Computed values

At the ωB97M-V/SMD//B3LYP-D4 level, the fifth intermediate in the aqueous cleavage of the Si-N bond of Si(NH2)3-NHSiH3 (a cluster model of silicon nitride) by H3PO4 with H3O⁺ (3 further explicit waters, etchant at 1 mol/L, its parts already together, associative path; at this point: adduct) shows a Si-N Wiberg bond order (bond to the leaving group) of 0.47, an intrinsic atomic orbital charge on the central Si of 1.74 e and an intrinsic atomic orbital charge on the leaving N of -0.92 e. At the transition-state theory on r2SCAN+rVV10 level, bis(ethylcyclopentadienyl)ruthenium adsorbed on a full inhibitor layer of CF3COOH (bound by CF3COOH → C2O2F3* + ½ H2; 6.1 per nm²), less one molecule per cell, on bare (111) face of copper (1.48 nm² supercell, gas pressure 10 Pa) (remark: not checked against measurements; the adsorbed precursor is ionized, so this holds only at about one per cell; with estimated vibrations) shows a log10 of the equilibrium fractional coverage by the intact molecule, ignoring reactions (250 °C) of -4.5. According to ωB97M-V/C-PCM//B3LYP-D4, the aqueous cleavage of the Ti-N bond of Ti(OH)3-NHTi(OH)3 (a cluster model of the oxidised surface of a nitride of Ti) by NH2OH (by its O) (1 M etchant, 3 more waters treated explicitly, bond from the metal to the incoming group forms first) (remark: this method missed its lab check; includes the metal's uptake of water; the metal may hold too few waters; forms with a further bridge, which can be much lower, were left out) has a Gibbs energy of the reactant complex relative to the separated reactants (25 °C) of -21.5 kJ/mol, a Gibbs energy of the first intermediate relative to the separated reactants (with the bond whole and a new group other than water on the metal, 25 °C) of -2.8 kJ/mol, a Gibbs energy of the second intermediate relative to the separated reactants (with the bond whole and a new group other than water on the metal, 25 °C) of -38.5 kJ/mol and a Gibbs energy of the product complex relative to the separated reactants (25 °C) of -110.9 kJ/mol. According to ωB97M-V/SMD//B3LYP-D4, the third transition state in the aqueous cleavage of the Ge-Cl bond of Ge(OH)3-Cl by H3PO4 (3 further explicit waters, etchant at 1 mol/L, associative path; at this point: Ge-Cl breaks and H transfer) has a Ge-Cl Wiberg bond order (bond to the leaving group) of 0.46, an intrinsic atomic orbital charge on the central Ge of 1.67 e and an intrinsic atomic orbital charge on the leaving Cl of -0.53 e. According to PBEsol ΔSCF on r2SCAN+rVV10 geometries, a Hf atom (in a molecule with no bond to the surface; bonded to O and 11 C) of intact adsorbed Hf(MeCp)2Me(OMe) on CH₃-terminated amorphous SiO₂ (4.1 Si-CH₃ nm⁻²) (surface concentration Γ = 0.69 nm⁻²) (remark: its lab check passed, but had no case like this; one small patch, and a learned potential made the glass; its calibration, in a metal, may not carry over; less sure for a transition metal in a compound) has a core-level Hf 4f7/2 binding energy (from the vacuum level of the adsorbate-free surface, calibrated to one measured line) of 19.84 eV. According to r2SCAN, a free-standing (111) nanofilm (thickness 4.05 nm) of Au in Fm3̄m, cubic (17-layer slab at 300 K, current in the [12̄1] direction) (remark: not checked against measurements) has a ballistic conductance per width of 43.3 G₀/nm, a ballistic conductance per cross-sectional area of 0.827 ×10¹⁵ S/m², a ratio to the bulk's ballistic conductance per area of 0.956 and a ratio to the bulk's conductivity (at the same constant relaxation time) of 0.946. According to harmonic transition-state theory on r2SCAN+rVV10//rev-vdW-DF2, the reaction Ru(cyclo[CH2CHCHCHCHCH])(C6H6)* → Ru(C6H6)* + cyclo[CH2CHCHCHCHCH]* on Ru/Si-terminated CsCl-type RuSi(110) (remark: the same calculation in rev-vdW-DF2 missed its lab check on barriers) has a log10 of the forward rate constant in s⁻¹ (200 °C) of 3.1, a log10 of the forward rate constant in s⁻¹ (300 °C) of 5.1, a log10 of the forward rate constant in s⁻¹ (400 °C) of 6.5 and a log10 of the backward rate constant in s⁻¹ (300 °C, per site at unit coverages) of -8.2. At the rev-vdW-DF2//r2SCAN+rVV10 level, the reaction SiH3* + H* → SiH2* + H2(g) (elimination from an adsorbed fragment; the group's H leaves with the other site's H) at the two atoms of one dimer (Ge-SiH3 and Ge-H) on otherwise H-covered Si(001)-2×1 (2.36 nm² cell) (remark: not checked against measurements) shows a reaction energy (to the separated products, at the best site found) of 1.07 eV. At the r2SCAN+rVV10 level, the (0001) surface of α-Al₂O₃ with 0.7 HCl per nm² adsorbed on the clean surface (surface unit cell of 1.37 nm²) shows a mean Bader charge before the modification (surface Al bonded to 1 Cl of the added atoms) of 2.55 e, a mean Bader charge after the modification (surface Al bonded to 1 Cl of the added atoms) of 2.56 e, a mean length of the intact back bonds to O before the modification (surface Al bonded to 1 Cl of the added atoms) of 1.687 Å and a mean length of the intact back bonds to O after the modification (surface Al bonded to 1 Cl of the added atoms) of 1.773 Å. According to PBE0-D3(BJ)//ωB97X-D3(BJ), the gas-phase dissociative ionization e⁻ + AlMe2Br → AlMeBr + CH3⁺ + 2 e⁻ (remark: not checked against measurements) has a thermochemical threshold energy at 0 K of 13.36 eV. According to r2SCAN ΔSCF on r2SCAN+rVV10 geometries, an F atom (in C5H6F3O2; bonded to C; one of 3 alike) of reacted trifluoroacetylacetone (enol) (turned into C5H6F3O2 (with H from the slab, on Si)) on hydrogen-passivated Si(100)-2×1 surface with a single H on every dimer atom (surface concentration Γ = 0.85 nm⁻²) (remark: its lab check passed, but had no case like this; other products may be lower) has a core-level F 1s binding energy (from the vacuum level of the adsorbate-free surface, calibrated to one measured line) of 692.27 eV. According to PBEsol, B-doped wurtzite Al₀.₇₅Sc₀.₂₅N with B on 4.17% of cation sites (zero stress, single Al₃₄Sc₁₂B₂N₄₈ SQS, monodomain state) (remark: not checked against measurements) has a piezoelectric constant e33 of 2.39 C/m², a piezoelectric constant e31 of -0.72 C/m², a piezoelectric constant e15 of -0.24 C/m² and a piezoelectric constant e31,f of a clamped film of -2.11 C/m². At the HSE06 on r2SCAN geometries level, an O atom (bonded to 3 In and 1 Zn; 3.58 Å from the defect) at interstitial H (charge -1; as a hydroxyl; nearest metals In at 2.6 Å, In at 2.8 Å, Zn at 2.8 Å, In at 2.9 Å and Zn at 3.0 Å) in amorphous In-Ga-Zn oxide (In:Ga:Zn = 4:2:3) (remark: such values missed their lab check; a learned potential made the glass; it may ionize in a larger cell; metals trap two of the electrons, and in HSE06 such forms are almost never as stable as charge +1) shows a quadrupole coupling C_Q of ¹⁷O of 0.98 MHz. According to PBE0-D3(BJ)//ωB97X-D3(BJ), the gas-phase dissociative electron attachment e⁻ + NbH → Nb⁻ + H (remark: not checked against measurements; an atom's spin-orbit lowering may be too small) has a thermochemical threshold energy at 0 K of 2.06 eV. At the r2SCAN+rVV10 level, anatase TiO2 with 1 Mg for Ti and 1 W for Ti in 8 formula units (lowest arrangement found, stress-free, space group P-42m) (remark: not checked against measurements) shows a shortest lattice constant of 3.782 Å, a middle lattice constant of 3.782 Å, a longest lattice constant of 9.644 Å, a volume per formula unit of 34.49 Å³ and a largest displacement from an ideal site of 0.09 Å. At the LDA on r2SCAN+rVV10 geometries level, an isolated TiO₂(112) slab of 6 cation layers cleaved from bulk anatase (I41/amd) (H₂O uptake: 4 per 29 Å² per face) (remark: not checked against measurements; these methods wrongly put other TiO2 phases below rutile) shows an energy relative to the bulk rutile (P42/mnm) phase and free H2O at 0 K of -521.1 meV per cation and an energy of the crystal that it was cut from relative to the bulk rutile (P42/mnm) phase of -35.8 meV per cation. According to rev-vdW-DF2, the reaction chd* → cyclo[CH2CHCHCHCHCH]* + H* on Si-terminated Mo3Si(110) (chd: 1,3-cyclohexadiene) has a C-H distance in the transition state (breaking bond) of 1.51 Å, a magnitude of the transition state's imaginary frequency (rigid slab) of 824 cm-1, a net Bader charge on the adsorbate in the transition state of -1.33 e and a zero-point correction to the forward barrier of -0.16 eV. According to ωB97M-V//PBE0-D3(BJ), the gas-phase reaction ZrEt4 + H2S → ZrEt3(SH) + C2H6 (remark: not checked against measurements; the barrier from the reactants' complex may be much higher) has an activation enthalpy at 298 K (one step, from separated reactants) of 2.5 kJ/mol, a Gibbs energy of activation at 298 K and 1 bar (one step, from separated reactants) of 57 kJ/mol, a Gibbs energy of activation at 500 K and 1 bar (one step, from separated reactants) of 93 kJ/mol and a Gibbs energy of activation at 700 K and 1 bar (one step, from separated reactants) of 128 kJ/mol. According to transition-state theory with Eckart tunneling on PW6B95-D3(BJ)//ωB97X-D3(BJ), the gas-phase insertion BCl3 + SiCl2 → BCl2SiCl3 (remark: the same calculation in ωB97M-V missed its lab check on rates; may be far slower at low pressure) has a log10 of the rate constant in cm³ molecule⁻¹ s⁻¹ (100 °C, high-pressure limit) of -14.5, a log10 of the rate constant in cm³ molecule⁻¹ s⁻¹ (200 °C, high-pressure limit) of -14.4, a log10 of the rate constant in cm³ molecule⁻¹ s⁻¹ (300 °C, high-pressure limit) of -14.4 and a log10 of the rate constant in cm³ molecule⁻¹ s⁻¹ (400 °C, high-pressure limit) of -14.3. At the rev-vdW-DF2 level, the N₂H₄* + F* → NH₂NH* + HF* step on the (111) surface of Rh (remark: not checked against measurements) shows a reaction energy (each species adsorbed separately) of -0.19 eV. At the DD-r2SCAN level, the gold interstitial (Auᵢ) in m-HfO₂ (total magnetic moment 0 μB for q = +3 and 1 μB for q = +2) (remark: one charge is never the lowest (negative U)) shows a mass-weighted displacement ΔQ between the charge states (+3/+2) of 2.16 amu^½ Å and a largest displacement of an atom between the charge states (+3/+2) of 0.13 Å. At the r2SCAN on HSE06 geometries level, the oxygen interstitial paired with the oxygen interstitial (Oᵢ–Oᵢ) in 4H-CSi (4H polytype, charge +1, spin 1/2, about Cs symmetry, nucleus: O with 1 C at 1.42 Å and 1 Si at 1.58 Å, part of the defect, 2.27 Å from the atom with the most spin) (remark: this charge is never the stable one) shows a quadrupole coupling eQVzz/h of ¹⁷O of -8.39 MHz and a net spin on the atom (in its Voronoi cell) of 0.036 electrons. At the r2SCAN level, regular Si-O bond near the a-SiO₂/a-InGaZnO₄ interface (0.1 Å into the amorphous InGaZnO4 from interface 2, total charge 0, reaction: Si-O + H2 → Si-H + H-O) (remark: one path at one site in one model; an end point may not be fully relaxed; more than one step, with one saddle converged; the path dips below its start; not checked against measurements) shows a forward barrier of 1.80 eV. At the PBEsol level, polar orthorhombic (Pca21) HfO2 with Ca on 6.25% of the cation sites and Mo on 6.25% of the cation sites (stress-free, one quasi-random Hf28Ca2Mo2O64 cell, single domain, axis 1 the long one and 3 along the polarization as counted from fluorite) (remark: not checked against measurements) shows a piezoelectric constant d33 of -2.2 pm/V, a piezoelectric constant d31 of -4.9 pm/V, a piezoelectric constant d32 of -2.0 pm/V, a piezoelectric constant d15 of -3.4 pm/V, a piezoelectric constant d24 of 9.0 pm/V and a piezoelectric constant d33,f of a clamped film (along c) of -4.21 pm/V. According to HSE06 on r2SCAN geometries, a Zn atom (bonded to 4 O; 3.28 Å from the defect) at interstitial H (charge -1; as H on metal; nearest metals Ga at 1.6 Å, Ga at 2.3 Å, Zn at 2.6 Å, Zn at 3.1 Å and Zn at 3.3 Å) in amorphous In-Ga-Zn oxide (In:Ga:Zn = 1:3:6) (remark: such values missed their lab check; a learned potential made the glass; usually not the lowest form at this charge) has a quadrupole coupling C_Q of ⁶⁷Zn of -12.1 MHz. According to rev-vdW-DF2, polar α-In₂Se₃-type monolayer Al₂Te₃ covered with a monolayer of InSe (commensurate 1×1/1×1 heterobilayer, strain applied to the polar layer, whose dipole points at InSe on its 4-fold coordinated face) (remark: not checked against measurements; rough, as the gap is nearly or fully closed) has a valence band maximum relative to the vacuum above of -4.613 eV and a conduction band minimum relative to the vacuum above of -4.607 eV. At the scalar-relativistic PBE0 level, the isolated neutral H–Ti diatomic system (lowest state found, E(AB) − E(A) − E(B)) (remark: not checked against measurements) shows an interaction energy (0.25 Å apart) of 372.2 eV, an interaction energy (0.3 Å apart) of 255.9 eV, an interaction energy (0.35 Å apart) of 179.5 eV, an interaction energy (0.4 Å apart) of 127.8 eV, an interaction energy (0.45 Å apart) of 92.51 eV and an interaction energy (0.5 Å apart) of 68.02 eV. At the harmonic transition-state theory on rev-vdW-DF2 level, the conversion of adsorbed TiBr₄ and adsorbed SiI₃ into adsorbed TiBr₃ and adsorbed SiBrI₃ on Si-terminated C54-TiSi₂(111) (remark: this method missed its lab check on barriers; further bonds break past the saddle) shows a log10 of the forward rate constant in s⁻¹ (200 °C, per site at unit coverages) of 3.9, a log10 of the forward rate constant in s⁻¹ (300 °C, per site at unit coverages) of 5.6, a log10 of the forward rate constant in s⁻¹ (400 °C, per site at unit coverages) of 6.8 and a log10 of the backward rate constant in s⁻¹ (300 °C, per site at unit coverages) of 13.1. At the r2SCAN level, S at the coincidence interface of Cu(111) with β-Si3N4(0001) (substituting on the most open Cu site, one solute atom per 0.50 nm², matched at 9:1 surface cells, rotated by 0°, Si3N4 strained by -0.3% and -0.3%) (remark: not checked against measurements; an idealized interface, with no sites tried inside the Si3N4) shows a segregation energy from a substitutional site in bulk Cu (negative if bound) of -0.86 eV. At the r2SCAN+rVV10 level, trimethylgallium adsorbed on clean AlN(101̄0) (adsorbed as the whole molecule, 1.08 per square nanometre) (remark: partly dissociated, with a bond stretched by over 18%; at best metastable, as a reacted form is lower in r2SCAN+rVV10) shows a deformation energy of the surface of 0.71 eV, a deformation energy of the adsorbate of 2.36 eV, an interaction energy of the deformed adsorbate and surface of -5.16 eV and a nonlocal dispersion term of the adsorption energy of -0.42 eV. At the ωB97M-V//ωB97X-D3(BJ) level, gaseous GeMeBr2 (name: dibromo(methyl)germanium) shows a Ge 4p share of the extra electron's orbital in the relaxed anion of 33 %, a Br 4p share of the extra electron's orbital in the relaxed anion of 27 %, a Ge 4s share of the extra electron's orbital in the relaxed anion of 22 %, a C 2p share of the extra electron's orbital in the relaxed anion of 12 % and a root-mean-square radius of the extra electron's orbital in the relaxed anion of 2.1 Å. At the HSE06 on r2SCAN geometries level, an In atom (neighbours O at 2.07, 2.08, 2.36, 2.39 and 2.39 Å; nearest metal Ga at 3.05 Å; 2.01 Å from the defect) at an O vacancy (charge +1; the missing O was bonded to 1 In and 2 Ga; nearest metals Ga at 1.7 Å, In at 2.0 Å, Ga at 2.4 Å, Zn at 2.7 Å and Ga at 3.6 Å) in amorphous mixed oxide of indium, gallium and zinc in the atomic proportions 1:2:1 (remark: not checked against measurements; a learned potential made the glass; this method's Ga and In couplings were 30 to 70% too small in two measured radicals; the isotropic part lacks core polarization; this form is never the stable one in HSE06) shows an isotropic ¹¹⁵In hyperfine coupling of 1287 MHz, a principal ¹¹⁵In hyperfine value (smallest in size) of 1234 MHz, a principal ¹¹⁵In hyperfine value (middle in size) of 1236 MHz and a principal ¹¹⁵In hyperfine value (largest in size) of 1390 MHz.